Computed values

According to PBEsol, the band of the antisymmetric Si-H stretch of SiH2 bonded to Si (mixed with the Si-H stretch of SiH2 bonded to Ge and Si; one mode per cell) at the reacting site after the step Si2H6(g) → Si2H5* + H* (at the two atoms of one dimer (bare Si and bare Ge)) on silicon (001) (clean, 2x1 reconstruction) (2.4 nm² surface cell) (remark: not checked against measurements; the product may have lower forms; rough, from few k-points) has an infrared intensity (per cell, summed over both in-plane directions) of 38 km/mol.

According to rev-vdW-DF2, the band of the O-H stretch of hydrogen-bonded OH bonded to Si (one mode per cell) at the reacting site after the step O-H* + O-HfCl3* → (O)2HfCl2* + HCl (earlier: HfCl4 binds at O-H and loses Cl as HCl) on a-SiO2 (4.1 OH/nm²) (1.5 nm² surface cell) (remark: not checked against measurements; one small patch, and a learned potential made the glass; the product may have lower forms) has an infrared intensity (per cell, field normal to the surface) of 0.7 km/mol.